Relaxed structures from a DFT study of AlCpCl2 adsorbed on Al-terminated NiAl(100)

They can include metastable forms and reference structures, such as a clean host or a free molecule. Learned potentials proposed many of the starting structures, and made any amorphous part.

A slab (Al49C5Cl2H5Ni36), relaxed in rev-vdW-DF2 with the first 48 atoms held:
97
Lattice="10.3862 0 0 -3.9947 9.5872 0 0 0 25" pbc="T T F"
Al 1.997 0.4 6
Al 5.992 1.198 6
Al -0.399 1.997 6
Al 3.595 2.796 6
Al 7.59 3.595 6
Al 1.198 4.394 6
Al 5.193 5.193 6
Al -1.198 5.992 6
Al 2.796 6.791 6
Al 6.791 7.59 6
Al 0.399 8.389 6
Al 4.394 9.188 6
Ni 0 0 7.44
Ni 3.995 0.799 7.44
Ni 7.989 1.598 7.44
Ni 1.598 2.397 7.44
Ni 5.593 3.196 7.44
Ni -0.799 3.995 7.44
Ni 3.196 4.794 7.44
Ni 7.19 5.593 7.44
Ni 0.799 6.392 7.44
Ni 4.794 7.19 7.44
Ni -1.598 7.989 7.44
Ni 2.397 8.788 7.44
Al 1.997 0.4 8.881
Al 5.992 1.198 8.881
Al -0.399 1.997 8.881
Al 3.595 2.796 8.881
Al 7.59 3.595 8.881
Al 1.198 4.394 8.881
Al 5.193 5.193 8.881
Al -1.198 5.992 8.881
Al 2.796 6.791 8.881
Al 6.791 7.59 8.881
Al 0.399 8.389 8.881
Al 4.394 9.188 8.881
Ni 0 0 10.321
Ni 3.995 0.799 10.321
Ni 7.989 1.598 10.321
Ni 1.598 2.397 10.321
Ni 5.593 3.196 10.321
Ni -0.799 3.995 10.321
Ni 3.196 4.794 10.321
Ni 7.19 5.593 10.321
Ni 0.799 6.392 10.321
Ni 4.794 7.19 10.321
Ni -1.598 7.989 10.321
Ni 2.397 8.788 10.321
Al -0.42 1.973 11.747
Al 1.212 4.409 11.735
Al 1.995 0.382 11.763
Al 5.987 1.203 11.768
Al 3.602 2.794 11.75
Al 7.591 3.595 11.766
Al 5.21 5.187 11.765
Al -1.2 5.998 11.766
Al 2.786 6.807 11.762
Al 6.807 7.592 11.772
Al 0.389 8.393 11.806
Al 4.385 9.196 11.771
Ni 1.565 2.39 13.142
Ni 4.795 7.19 13.12
Ni 3.99 0.809 13.248
Ni -0.749 3.972 13.155
Ni 3.226 4.828 13.181
Ni 0.813 6.406 13.235
Ni 6.37 9.544 13.243
Ni 7.956 1.57 13.29
Ni 5.599 3.209 13.277
Ni 7.174 5.632 13.257
Ni -1.614 7.977 13.307
Ni 2.401 8.8 13.257
Al 3.531 2.829 14.534
Al 1.216 4.378 14.541
Al 1.983 0.431 14.581
Al 5.953 1.228 14.642
Al -0.393 1.985 14.564
Al 7.654 3.626 14.553
Al -1.171 5.949 14.585
Al 5.198 5.176 14.712
Al 2.795 6.761 14.671
Al 0.384 8.377 14.747
Al 4.387 9.161 14.701
Al 6.768 7.59 14.756
C 4.927 6.113 16.495
C 5.723 7.458 16.516
C 3.434 6.527 16.592
C 4.636 8.582 16.635
Cl 5.968 1.448 16.939
H 2.823 5.762 17.1
Al 1.583 8.683 17.122
H 5.004 9.447 17.211
H 5.229 5.473 17.343
C 3.419 7.9 17.278
H 6.411 7.485 17.379
H 3.603 7.781 18.371
Cl 0.248 8.469 18.785

A slab (Al49C5Cl2H5Ni36), relaxed in rev-vdW-DF2 with the first 48 atoms held:
97
Lattice="10.3862 0 0 -3.9947 9.5872 0 0 0 25" pbc="T T F"
Al 1.997 0.4 6
Al 5.992 1.198 6
Al -0.399 1.997 6
Al 3.595 2.796 6
Al 7.59 3.595 6
Al 1.198 4.394 6
Al 5.193 5.193 6
Al -1.198 5.992 6
Al 2.796 6.791 6
Al 6.791 7.59 6
Al 0.399 8.389 6
Al 4.394 9.188 6
Ni 0 0 7.44
Ni 3.995 0.799 7.44
Ni 7.989 1.598 7.44
Ni 1.598 2.397 7.44
Ni 5.593 3.196 7.44
Ni -0.799 3.995 7.44
Ni 3.196 4.794 7.44
Ni 7.19 5.593 7.44
Ni 0.799 6.392 7.44
Ni 4.794 7.19 7.44
Ni -1.598 7.989 7.44
Ni 2.397 8.788 7.44
Al 1.997 0.4 8.881
Al 5.992 1.198 8.881
Al -0.399 1.997 8.881
Al 3.595 2.796 8.881
Al 7.59 3.595 8.881
Al 1.198 4.394 8.881
Al 5.193 5.193 8.881
Al -1.198 5.992 8.881
Al 2.796 6.791 8.881
Al 6.791 7.59 8.881
Al 0.399 8.389 8.881
Al 4.394 9.188 8.881
Ni 0 0 10.321
Ni 3.995 0.799 10.321
Ni 7.989 1.598 10.321
Ni 1.598 2.397 10.321
Ni 5.593 3.196 10.321
Ni -0.799 3.995 10.321
Ni 3.196 4.794 10.321
Ni 7.19 5.593 10.321
Ni 0.799 6.392 10.321
Ni 4.794 7.19 10.321
Ni -1.598 7.989 10.321
Ni 2.397 8.788 10.321
Al 3.601 2.787 11.743
Al 1.199 4.406 11.738
Al 2.005 0.378 11.757
Al 6.01 1.188 11.772
Al -0.392 2.007 11.753
Al 7.58 3.597 11.761
Al 5.222 5.198 11.754
Al -1.219 6.004 11.759
Al 2.781 6.796 11.757
Al 6.776 7.592 11.782
Al 0.387 8.398 11.772
Al 4.394 9.169 11.757
Ni -0.009 0.053 13.228
Ni 4.014 0.835 13.239
Ni 8.056 1.574 13.192
Ni 1.606 2.406 13.172
Ni 5.552 3.187 13.246
Ni -0.79 4.023 13.19
Ni 3.229 4.788 13.15
Ni 7.211 5.592 13.337
Ni 0.766 6.395 13.252
Ni 4.729 7.153 13.254
Ni -1.642 7.956 13.29
Ni 2.404 8.758 13.262
Al 7.583 3.524 14.543
Al 1.99 0.407 14.559
Al 6.046 1.185 14.601
Al 3.57 2.78 14.641
Al 1.264 4.384 14.562
Al 5.189 5.178 14.611
Al -1.179 5.971 14.643
Al 2.74 6.76 14.646
Al 6.721 7.63 14.593
Al 0.374 8.436 14.575
Al 4.404 9.183 14.594
Al -0.378 2.033 14.687
C 3.278 3.492 16.543
C 2.688 5.93 16.537
C 2.055 4.479 16.579
Al 0.005 3.442 16.816
C 4.442 4.363 16.87
C 4.103 5.695 16.895
Cl -1.095 5.539 16.975
H 3.17 2.651 17.247
H 5.417 3.97 17.169
H 4.788 6.499 17.176
H 2.176 6.642 17.203
H 1.642 4.427 17.616
Cl 0.026 2.786 18.858

A slab (Al49C5Cl2H5Ni36), relaxed in rev-vdW-DF2 with the first 48 atoms held:
97
Lattice="10.3862 0 0 -3.9947 9.5872 0 0 0 25" pbc="T T F"
Al 1.997 0.4 6
Al 5.992 1.198 6
Al -0.399 1.997 6
Al 3.595 2.796 6
Al 7.59 3.595 6
Al 1.198 4.394 6
Al 5.193 5.193 6
Al -1.198 5.992 6
Al 2.796 6.791 6
Al 6.791 7.59 6
Al 0.399 8.389 6
Al 4.394 9.188 6
Ni 0 0 7.44
Ni 3.995 0.799 7.44
Ni 7.989 1.598 7.44
Ni 1.598 2.397 7.44
Ni 5.593 3.196 7.44
Ni -0.799 3.995 7.44
Ni 3.196 4.794 7.44
Ni 7.19 5.593 7.44
Ni 0.799 6.392 7.44
Ni 4.794 7.19 7.44
Ni -1.598 7.989 7.44
Ni 2.397 8.788 7.44
Al 1.997 0.4 8.881
Al 5.992 1.198 8.881
Al -0.399 1.997 8.881
Al 3.595 2.796 8.881
Al 7.59 3.595 8.881
Al 1.198 4.394 8.881
Al 5.193 5.193 8.881
Al -1.198 5.992 8.881
Al 2.796 6.791 8.881
Al 6.791 7.59 8.881
Al 0.399 8.389 8.881
Al 4.394 9.188 8.881
Ni 0 0 10.321
Ni 3.995 0.799 10.321
Ni 7.989 1.598 10.321
Ni 1.598 2.397 10.321
Ni 5.593 3.196 10.321
Ni -0.799 3.995 10.321
Ni 3.196 4.794 10.321
Ni 7.19 5.593 10.321
Ni 0.799 6.392 10.321
Ni 4.794 7.19 10.321
Ni -1.598 7.989 10.321
Ni 2.397 8.788 10.321
Al 1.175 4.389 11.744
Al -1.194 5.969 11.744
Al 2.807 6.797 11.739
Al 0.401 8.401 11.739
Al 1.984 0.398 11.752
Al 6.043 1.225 11.817
Al -0.447 1.98 11.804
Al 3.609 2.796 11.765
Al 7.592 3.544 11.804
Al 5.197 5.18 11.752
Al 6.786 7.603 11.765
Al 4.399 9.245 11.817
Ni 2.399 8.791 13.14
Ni 4.026 0.773 13.199
Ni 1.587 2.41 13.177
Ni 3.169 4.819 13.194
Ni 7.207 5.587 13.177
Ni 0.826 6.432 13.152
Ni 4.757 7.21 13.199
Ni -1.564 7.974 13.194
Ni 5.598 3.172 13.32
Ni -0.84 3.934 13.303
Ni 6.368 9.583 13.32
Ni 8.019 1.642 13.86
Al 2.058 0.374 14.534
Al 1.188 4.447 14.532
Al 5.147 5.239 14.534
Al -1.146 6.003 14.532
Al 3.54 2.812 14.581
Al 6.827 7.545 14.581
Al -0.197 2.003 14.679
Al 7.518 3.785 14.679
Al 2.753 6.758 14.674
Al 0.386 8.336 14.674
Al 5.848 1.117 14.761
Al 4.375 9.024 14.761
Al 8.066 1.712 16.496
C 2.563 7.627 16.497
C 1.261 8.495 16.497
C 5.733 0.377 16.69
C 3.736 8.633 16.69
Cl -0.079 1.959 17.039
Cl 7.432 3.876 17.039
H 5.011 0.984 17.259
H 2.534 6.89 17.319
H 0.592 8.184 17.319
H 4.574 8.201 17.259
C 7.112 0.282 17.371
H 7.046 0.183 18.47

A slab (Al49C5Cl2H5Ni36), relaxed in rev-vdW-DF2 with the first 48 atoms held:
97
Lattice="10.3862 0 0 -3.9947 9.5872 0 0 0 25" pbc="T T F"
Al 1.997 0.4 6
Al 5.992 1.198 6
Al -0.399 1.997 6
Al 3.595 2.796 6
Al 7.59 3.595 6
Al 1.198 4.394 6
Al 5.193 5.193 6
Al -1.198 5.992 6
Al 2.796 6.791 6
Al 6.791 7.59 6
Al 0.399 8.389 6
Al 4.394 9.188 6
Ni 0 0 7.44
Ni 3.995 0.799 7.44
Ni 7.989 1.598 7.44
Ni 1.598 2.397 7.44
Ni 5.593 3.196 7.44
Ni -0.799 3.995 7.44
Ni 3.196 4.794 7.44
Ni 7.19 5.593 7.44
Ni 0.799 6.392 7.44
Ni 4.794 7.19 7.44
Ni -1.598 7.989 7.44
Ni 2.397 8.788 7.44
Al 1.997 0.4 8.881
Al 5.992 1.198 8.881
Al -0.399 1.997 8.881
Al 3.595 2.796 8.881
Al 7.59 3.595 8.881
Al 1.198 4.394 8.881
Al 5.193 5.193 8.881
Al -1.198 5.992 8.881
Al 2.796 6.791 8.881
Al 6.791 7.59 8.881
Al 0.399 8.389 8.881
Al 4.394 9.188 8.881
Ni 0 0 10.321
Ni 3.995 0.799 10.321
Ni 7.989 1.598 10.321
Ni 1.598 2.397 10.321
Ni 5.593 3.196 10.321
Ni -0.799 3.995 10.321
Ni 3.196 4.794 10.321
Ni 7.19 5.593 10.321
Ni 0.799 6.392 10.321
Ni 4.794 7.19 10.321
Ni -1.598 7.989 10.321
Ni 2.397 8.788 10.321
Al -0.39 2.004 11.745
Al 1.189 4.39 11.749
Al -1.234 5.979 11.747
Al 2.798 6.806 11.743
Al 0.413 8.404 11.741
Al 1.998 0.411 11.753
Al 6 1.199 11.775
Al 3.603 2.778 11.77
Al 7.593 3.599 11.777
Al 5.205 5.198 11.752
Al 6.779 7.583 11.767
Al 4.397 9.17 11.769
Ni 3.203 4.792 13.116
Ni 0.757 6.381 13.11
Ni -1.581 8.006 13.136
Ni 10.365 0.02 13.247
Ni 8.033 1.587 13.157
Ni 1.593 2.434 13.195
Ni 2.408 8.808 13.246
Ni 4.033 0.785 13.262
Ni 5.598 3.184 13.254
Ni -0.79 3.997 13.273
Ni 7.153 5.56 13.306
Ni 4.772 7.173 13.289
Al 2.702 6.754 14.547
Al 2.01 0.395 14.552
Al -0.369 2.009 14.618
Al 5.138 5.17 14.617
Al -1.201 6.034 14.566
Al 6.834 7.608 14.56
Al 0.393 8.345 14.568
Al 6.005 1.192 14.71
Al 3.572 2.749 14.653
Al 7.593 3.575 14.663
Al 1.217 4.458 14.659
Al 4.389 9.156 14.68
C 6.948 1.375 16.507
C 8.125 0.339 16.568
C 7.646 2.78 16.555
Al 2.832 4.105 16.728
C 9.325 1.142 16.887
C 9.063 2.495 16.878
Cl 4.85 5.368 16.948
H -0.102 0.712 17.189
H -0.599 3.255 17.187
H 7.183 3.498 17.251
H 3.975 9.09 17.268
H 6.273 1.248 17.371
Cl 2.218 3.768 18.748
